DFT results

Compound & Space group & Case & Theory & Remark & Result & experiment \\
\hline
YMn₂O₄ & #15 & biaxially strained by +2% in the (001) plane & DFT (PBE) & not the ground state & orientationally averaged effective hole mass (harmonic average) 1.828 m_0; maximum site-projected spin moment 4.400 μ_B; ΔE vs. the undeformed cell 6.687 meV/atom; average in-plane stress (σ$_{xx}$ + σ$_{yy}$)/2 (tensile > 0) 4.163 GPa & - \\
Ca3NSb & Pm-3m & - & DFT (PBEsol) & - & orientationally averaged effective hole mass (harmonic average) 0.138 m_0; G$_H$ 53.10 GPa; VRH-averaged elastic modulus E 124.1 GPa; elastic tensor component C$_{11}$ 135.0 GPa; elastic tensor component C$_{12}$ 25.97 GPa & - \\
GaAl$_2$B$_2$As$_5$ & Imm2, No. 44 & -3% uniaxial deformation along [100] & r2SCAN meta-GGA & - & orientationally averaged effective hole mass (harmonic average) 0.251 m_0; ΔE vs. the undeformed cell 9.123 meV/atom; uniaxial stress (+ tensile, − compressive) -5.285 GPa & - \\
thiogallate-type cadmium aluminum sulfide & - & - & SCAN & doubtful & orientationally averaged effective hole mass (harmonic average) 1.864 m_0 & - \\
CsCrS2 & R-3m & - & DFT (PBE) & - & orientationally averaged effective hole mass (harmonic average) 1.455 m_0; maximum site-projected spin moment 2.978 μ_B & - \\
Cs$_2$Ba$_2$Cl$_3$Br$_3$ & Pmm2, No. 25 & - & DFT (PBEsol) & doubtful & orientationally averaged effective hole mass (harmonic average) 2.207 m_0 & - \\
Ge$_3$Si$_3$N$_8$ & R$\bar{3}$m, No. 166 & - & revPBE & - & orientationally averaged effective hole mass (harmonic average) 0.811 m_0 & - \\
K$_2$O$_6$BrCl & R3m, No. 160 & uniaxially strained by +3.6% along [1$\bar{1}$00], zero transverse strain & DFT-LDA & - & orientationally averaged effective hole mass (harmonic average) 2.716 m_0 & - \\
In$_2$TeSe & - & two-dimensional structure & DFT (PBEsol) & - & orientationally averaged effective hole mass (harmonic average) 0.212 m_0; average in-plane Young's modulus Y$_{2D}$ 46.68 N/m & - \\
MgZn$_3$O$_4$ & P3m1, No. 156 & ε$_{biax}$ = -3.6% in the (0001) plane & RPBE & doubtful: the differences between the cells may be largely numerical noise or rounding & orientationally averaged effective hole mass (harmonic average) 0.863 m_0 & - \\
In$_2$SeS & R3m, No. 160 & - & DFT-LDA & - & orientationally averaged effective hole mass (harmonic average) 0.123 m_0; G$_H$ 16.73 GPa; VRH-averaged elastic modulus E 42.76 GPa; elastic tensor component C$_{11}$ 78.11 GPa; elastic tensor component C$_{12}$ 26.28 GPa & - \\
Sc2In2GaN5 & R3m & - & r2SCAN meta-GGA & - & orientationally averaged effective hole mass (harmonic average) 0.471 m_0 & - \\
BaSrZn$_2$O$_2$S$_2$ & Amm2, No. 38 & ε$_{biax}$ = -2.25% in the (001) plane & r2SCAN+rVV10 & - & orientationally averaged effective hole mass (harmonic average) 0.678 m_0 & - \\
Ta2O5 & Pmm2 & -1% uniaxial strain along [100] & DFT (PBEsol) & - & orientationally averaged effective hole mass (harmonic average) 1.839 m_0 & - \\
InAlO$_3$ & R32, No. 155 & +1% biaxial strain parallel to (0001), zero out-of-plane strain & r2SCAN meta-GGA & doubtful & orientationally averaged effective hole mass (harmonic average) 1.769 m_0 & - \\
Li$_2$SbOF$_5$ & P3$_1$, No. 144 & - & DFT-LDA & doubtful & orientationally averaged effective hole mass (harmonic average) 4.968 m_0 & - \\
RbMg4ScAs4 & P2/m & - & DFT-LDA & - & orientationally averaged effective hole mass (harmonic average) 0.201 m_0 & - \\
magnesium metasilicate (MgSiO$_3$) & R3c, No. 161 & ε$_{biax}$ = +1.2% in the (0001) plane & WC & - & orientationally averaged effective hole mass (harmonic average) 1.782 m_0 & - \\
Zn4SSe2Te & P3m1 & - & DFT (PBE) & - & orientationally averaged effective hole mass (harmonic average) 0.242 m_0; G$_H$ 25.70 GPa; VRH-averaged elastic modulus E 66.56 GPa; elastic tensor component C$_{11}$ 89.97 GPa; elastic tensor component C$_{12}$ 39.13 GPa & - \\
Ga$_3$AlB$_2$N$_6$ & Amm2, No. 38 & - & rev-vdW-DF2 & doubtful & orientationally averaged effective hole mass (harmonic average) 0.598 m_0 & - \\
YAlN$_2$ & R$\bar{3}$m, No. 166 & - & TPSS & - & orientationally averaged effective hole mass (harmonic average) 0.431 m_0 & - \\
In2Ga3Al3N8 & Pm & -1% biaxial strain in the (100) plane & DFT (PBEsol) & doubtful & orientationally averaged effective hole mass (harmonic average) 0.547 m_0 & - \\
cadmoselite (cadmium(II) selenide) & - & - & DFT-LDA & - & orientationally averaged effective hole mass (harmonic average) 0.159 m_0 & hole mass = 0.6 m_e \\
InGaAl2O6 & R3 & -0.8% biaxial strain in the (0001) plane & DFT-LDA & doubtful & orientationally averaged effective hole mass (harmonic average) 1.972 m_0 & - \\